DFT results

Formula; Space group; Case; Theory; Remark; Result
WMoTe2Se2; P-6m2, no. 187; W vacancy defect; HSE06 hybrid DFT; further charges may be stable; "transition level above valence band (-1/-2) 0.76 eV; transition level below conduction band (-1/-2) 0.30 eV"
AlN; Fm-3m, no. 225; antisite N on the Al sublattice; r2SCAN with HSE06 band edges; -; emission width at 300 K (electron capture at charge -2) 0.92 eV
Rb2AgCl3; Pnma; (101) surface, ending in Ag over 2 Cl, from the bulk band edges; HSE06 hybrid DFT; -; electron affinity 2.45 eV
Au2O3; Fdd2; O vacancy, site 8a at 0 0 0.06; HSE06 hybrid DFT; -; "transition level above valence band (0/-1) 1.83 eV; transition level below conduction band (0/-1) 0.68 eV"
Ag4P2S7; C2/c; Li on Ag's site, site 8f at 0.24 0.21 0.66; r2SCAN with HSE06 band edges; -; "transition level above valence band (0/-2) 2.19 eV; transition level below conduction band (0/-2) 0.71 eV"
anorpiment (As2S3); -; Se replacing As, 2i site at (0.06, 0.14, 0.33); HSE06 hybrid DFT; -; "transition level above valence band (+1/0) 1.14 eV; transition level below conduction band (+1/0) 1.50 eV; transition level above valence band (0/-1) 1.32 eV; transition level below conduction band (0/-1) 1.32 eV"
Sc2InSe; P63/mmc; (10-11) surface, ending in half a plane of Se over In; r2SCAN meta-GGA; -; tensile surface stress averaged over directions 0.2 N/m
tetragonal PbTiO3; P4mm; interstitial H, in the growth that favours it most; r2SCAN with HSE06 band edges; -; formation energy with Fermi level in mid gap 0.99 eV
Sc2VO4(AsO4); I-4m2; (100) surface, ending in 2 O over Sc2VO4As, from the bulk band edges; HSE06 hybrid DFT; -; ionization energy 9.02 eV
TlAlI4(001) slab; P21/c, no. 14; outermost layer I, subsurface I and TlAl; r2SCAN+rVV10; -; outer atoms move out from slab middle (I) -0.05 Å
forsterite (Mg2SiO4); -; O interstitial, under the most favorable growth conditions for the defect; r2SCAN with HSE06 band edges; further charges may be stable; formation energy with Fermi level in mid gap 3.08 eV
Y4Se2S(0001) slab; R-3m, no. 166; outermost layer Y, subsurface Se; r2SCAN+rVV10; -; surface energy 1.28 J/m2
CdIn4P4Se; R3m, no. 160; Li replacing Cd, under the most favorable growth conditions for the defect; r2SCAN+rVV10 with HSE06 band edges; -; formation energy with Fermi level in mid gap 0.60 eV
YMnSi(103) slab; P4/nmm, no. 129; outermost layer Si, subsurface Y (out of YMn), Mn (out of YMn) and Si; r2SCAN meta-GGA; -; tensile surface stress averaged over directions 0.8 N/m
SrMg2N2; P-3m1, no. 164; Li replacing Sr; r2SCAN with HSE06 band edges; further charges may be stable; "unpaired electrons (charge 0) 1; unpaired electrons (charge -1) 0.00"
La5Ir4Sn10(100) slab; P4/mbm, no. 127; outermost layer half a layer of LaSn2, subsurface Ir, Sn, La, Sn, Sn, La, Sn, Ir, Ir, Sn, La, Sn, Sn, La, Sn, Ir, LaSn2 and Ir; r2SCAN meta-GGA; -; work function 3.88 eV
C; Fd-3m, no. 227; B–B complex (B_C–B_C); r2SCAN meta-GGA; -; binding energy (positive if they attract) (B_C(-1) + B_C(-1) → B_C–B_C(-2)) -2.27 eV
Cu2ZnSiSe2S2(113) slab; Fmm2, no. 42; outermost layer Se, subsurface Si, from the bulk band edges; HSE06 hybrid DFT; -; ionization energy 5.63 eV
YB4; P4/mbm, no. 127; Cu as a dilute alloying solute; r2SCAN meta-GGA; it replaces Y; "heat of solution at saturation 1.33 eV; change of volume 0.0 Å³ per solute atom"
Ba3Si2B6O16; P-1; Al on Si's site; r2SCAN with HSE06 band edges; further charges may be stable; "transition level above valence band (0/-1) 1.58 eV; transition level below conduction band (0/-1) 5.79 eV"
Ca2ZnN2; I4/mmm, no. 139; Ca vacancy defect; r2SCAN with HSE06 band edges; further charges may be stable; "zero phonon line (electron capture at charge +2) 0.86 eV; relaxation energy (electron capture at charge +2) 0.31 eV; mean phonon energy (electron capture at charge +2) 65 meV; lower bound on the Huang Rhys factor (electron capture at charge +2) 4.8; classical barrier to nonradiative capture (electron capture at charge +2) 0.25 eV; emission peak if radiative (electron capture at charge +2) 0.55 eV"
NdRe2; P63/mmc; (0001) surface, ending in Re over Nd and, on the other side, ending in Nd over 3 Re; r2SCAN meta-GGA; -; "mean surface energy 1.85 J/m²; mean tensile surface stress averaged over directions 3.6 N/m"
CaV0.75Mn0.25O3; Pnma, no. 62; randomly substituted solid solution; r2SCAN+U; -; "mean nearest neighbour distances (V–O) 1.92 Å; mean nearest neighbour distances (Mn–O) 1.97 Å"
InTaF6; Fm-3m, no. 225; -; r2SCAN meta-GGA; -; "nearest neighbours (Ta–F) 1.91 Å; nearest neighbours (In–F) 2.78 Å"
monoclinic ZrO2; -; diffusion of interstitial Ge, neutral; HSE06 hybrid DFT; -; migration barrier (within the (1 0 0) plane) 2.58 eV
monoclinic LaTaO4; -; neutral Ta vacancy defect, Ta-rich regime; r2SCAN meta-GGA; -; defect formation energy 15.42 eV
velikite (Cu2HgSnS4); -; (001) slab, outermost layer half a layer of Cu, subsurface 2 S; r2SCAN meta-GGA; -; outer atoms move out from slab middle (Cu) -1.07 Å
SrCu2GeS4; P3221; self-trapped hole; r2SCAN meta-GGA; no self-trapped carrier was found; trapping energy 0.00 eV
B1 MnO(210) slab; -; outermost layer MnO, subsurface MnO; r2SCAN+U; -; moment within spheres of topmost atoms (Mn) 4.03 μB
SrP3; C2/m, no. 12; vacancy-mediated Sr self-diffusion, path: the easiest that leads in all three directions; r2SCAN on a learned potential's paths; -; migration barrier in all three directions 1.38 eV
BiScO3; R3c, no. 161; Pb replacing Bi; r2SCAN with HSE06 band edges; -; "zero phonon line (electron capture at charge 0) 3.27 eV; relaxation energy (electron capture at charge 0) 0.87 eV; mean phonon energy (electron capture at charge 0) 52 meV; lower bound on the Huang Rhys factor (electron capture at charge 0) 16.7; classical barrier to nonradiative capture (electron capture at charge 0) 1.64 eV; emission peak if radiative (electron capture at charge 0) 2.40 eV"
Cd3Te2Se; Cc, no. 9; N replacing Se; r2SCAN+rVV10 with HSE06 band edges; -; "transition level above valence band (0/-1) 0.05 eV; transition level below conduction band (0/-1) 1.42 eV"